[DFT (PBEsol)] HfV3O6 [R-3], -2.4% biaxial strain in the (0001) plane, other dimensions held: mean biaxial stress (tension positive) = -8.969 GPa
[r2SCAN meta-GGA] monoclinic BaSiP2O8 [C2/m, No. 12], -2.4% biaxial strain in the (001) plane: mean biaxial stress (tension positive) = -7.252 GPa
[DFT (PBEsol)] tetragonal AgNi2VS4 [P-42m, No. 111], +2% biaxial strain in the (001) plane: mean biaxial stress (tension positive) = 2.028 GPa
[DFT (PBEsol)] monoclinic ordered In0.625Ga0.375Te [Pm, No. 6], +0.5% biaxial strain in the (001) plane: mean biaxial stress (tension positive) = 0.478 GPa
[MACE-MPA-0 (machine-learned potential)] CrRhNi2 [F222], +2.4% biaxial strain in the (001) plane: mean biaxial stress (tension positive) = 6.369 GPa
[DFT (PBEsol)] PtS [P42/m], +2% biaxial strain in the (100) plane, other dimensions held: mean biaxial stress (tension positive) = 6.760 GPa
[r2SCAN meta-GGA] trigonal thallous telluride [P-3m1, No. 164], +4.5% biaxial strain in the (0001) plane, other dimensions held: mean biaxial stress (tension positive) = 1.803 GPa
[DFT (PBEsol)] monoclinic Ba3IrO6 [C2/m, No. 12], +1.2% biaxial strain in the (010) plane: mean biaxial stress (tension positive) = 1.708 GPa